## α-cristobalite SiO2(101) with 4.9 single silanols per nm², band of the torsion of SH bonded to Mo (mixed with the Mo-S stretch of SH bonded to Mo; one mode per cell) at the reacting site after the step O-MoOCl3* + H2S → O-MoOCl2(SH)* + HCl (earlier: MoOCl4 binds at O-H and loses Cl as HCl), 1.6 nm² cell
rev-vdW-DF2 results
remark: such values missed their lab check in r2SCAN+rVV10; the product may have lower forms; less sure, as it couples to atoms that were held
ν̃_harm: 409 cm⁻¹